DFT-r2SCAN predicts that interstitial Si in wurtzite AlN (P63mc) (charge +2) (remark: rough, as a distortion around the defect is nearly unstable) has a Si self-force constant along the softest principal axis of 29.6 eV/Å², an intermediate principal value of the onsite force-constant tensor Φii of the silicon atom of 29.6 eV/Å² and an on-site force constant of Si along the stiffest direction of 32.0 eV/Å².
scalar-relativistic r²SCAN gives the silicon–tantalum neutral-atom pair in isolation (in the lowest electronic state located) an energy of the highest occupied orbital at an internuclear distance of 0.6 Å of -4.05 eV, an energy of the highest occupied orbital at an internuclear distance of 0.7 Å of -4.10 eV, an energy of the highest occupied orbital at an internuclear distance of 0.8 Å of -4.39 eV, an energy of the highest occupied orbital at an internuclear distance of 0.9 Å of -4.29 eV, an energy of the highest occupied orbital at an internuclear distance of 1 Å of -4.23 eV and an energy of the highest occupied orbital at an internuclear distance of 1.1 Å of -4.35 eV.
rev-vdW-DF2 predicts that the reaction Ni(cyclo[CCHCHCHCH])(NO)* → Ni(NO)* + cyclo[CCHCHCHCH]* on Ni/Si-terminated NiSi(111) (remark: this method missed its lab check) has a transition-state energy relative to the adsorbed reactant of 1.21 eV.
LAK on r²SCAN geometries predicts that a Ga atom (bonded to 5 O; to 4 O without the defect; 3.53 Å from the defect) at interstitial H (charge -1; as H on metal; nearest metals Ga at 1.5 Å, Ga at 2.7 Å, Ga at 2.9 Å, Ga at 3.1 Å and Ga at 3.4 Å) in amorphous Ga2O3 (remark: such values missed their lab check; a learned potential made the glass; usually not the lowest form at this charge) has a quadrupole interaction constant C_Q of the ⁷¹Ga nucleus of -13.7 MHz.